First-principles data

Within PBEsol at r2SCAN's lattice, a pair made of a substitutional B impurity at the Si site and F at an interstitial site in 4H-SiC (4H polytype, charge 0, Cs symmetry, local vibrational mode: the highest of 4) (remark: the structure may be metastable in r2SCAN; may lie within the host's longitudinal optical band) is found to have a harmonic wavenumber ν̃ of 947 cm^-1. gaseous NbI4 (name: niobium tetraiodide) was studied in ωB97M-V//ωB97X-D3(BJ) (remark: not checked against measurements; probably a little low, as the bonds to iodine come out too short), where its VEA equals 2.81 eV and its vertical electron detachment energy of the anion equals 3.25 eV.